Calculated properties

Within an optimally tuned hybrid (PBE-based, with a spin-orbit correction), cubic cesium perchlorate is found to have a calculated excess of the least direct gap over the band gap, by the optimally tuned hybrid of 0.00 eV.
K<sub>2</sub>P<sub>3</sub> [Fmmm] was studied in an optimally tuned hybrid (PBE-based), where its calculated excess of the least direct gap over the band gap, by the optimally tuned hybrid equals 0.00 eV, its tuned share of exact exchange at short range equals 35.0 % and its spread of the Wannier function that it's tuned on equals 8.15 Å².